Calculated properties

With r2SCAN+D3(BJ), we obtain for Te₂Se (space group P6₃mc) (at 6 GPa) a (V − V0)/V0 of -12.50 %.